## Rb$_2$SiF$_6$ [Fm-3m, No. 225]
PBEsol results
volume per atom: 16 Å3/atom

## Ni$_7$Ir [Fm-3m, No. 225]
LDA results
remark: doubtful: it includes the strain energy of another functional's geometry
formation energy from the elements: 0.0 eV/atom

## AlNiCl$_6$ [C2/m, No. 12], ε$_{biax}$ = +4.5% in the (100) plane
HSE06 results
maximum atom-resolved spin moment: 1.071 Bohr magnetons

## Ni$_2$PtCo$_3$W$_2$ [Pmm2, No. 25]
r2SCAN results
formation energy from the elements: 0.1 eV/atom

## In$_4$Al$_8$Fe$_9$ [P1, No. 1], ε$_{biax}$ = +1.5% in the (100) plane
PBEsol results
volume per atom: 15 Å3/atom

## Zr3VGa2C2 [P-3m1]
r2SCAN results
crystallographic density D$_x$: 6.450 g/cc
average nearest-neighbor distance ⟨d$_{NN}$⟩: 2.382 Å
cell parameter a: 3.246 Å
lattice parameter c: 27.55 Å
average V-site bond length (3 nearest neighbors): 2.113 Å

## In$_2$Pd$_2$AgAu [P3m1, No. 156], ε$_{biax}$ = +3% in the (0001) plane
r2SCAN results
remark: doubtful
total energy per atom referenced to zero strain: 22.84 meV per atom

## BiEu$_2$Sb$_2$ [Immm, No. 71], P = 2 GPa
PBEsol results
volume per atom: 29 Å3/atom

## Fe7Sn [I4/mmm]
LDA results
formation energy from the elements: 0.0 eV/atom

## Al$_2$MoNb$_3$C$_2$ [P3m1, No. 156]
HSE06 results
remark: without LO-TO splitting
top zone-centre optical mode: 664 cm-1

## PtS [P42/m]
r2SCAN results
formation energy from the elements: -0.5 eV/atom
lab value: PtS (P42/mmc): formation enthalpy = -83.7 kJ/mol, or -0.434 eV/atom (powder, 298 K)

## In$_2$Cu$_2$Rh$_4$BC [I4/mmm, No. 139]
PET-OMat-S (machine-learned potential) results
remark: without LO-TO splitting
top zone-centre optical mode: 683 cm-1

## InAu$_2$Zr$_3$ [P4/mmm, No. 123], uniaxial strain ∥ [001]: +2%
PBEsol results
remark: doubtful
total energy per atom referenced to zero strain: 1.705 meV per atom

## ZnAu$_5$Na [I-4m2, No. 119]
vdW-DF-cx results
remark: doubtful: the k-mesh, or the interpolation on it, may be too coarse
DOS within ~0.2 eV of E$_F$: 0.196 states/eV per atom

## InAuO$_2$ [P6$_3$/mmc, No. 194]
r2SCAN results
formation energy from the elements: -1.2 eV/atom

## SnHf$_2$ [I4/mmm, No. 139]
r2SCAN results
formation energy from the elements: -0.3 eV/atom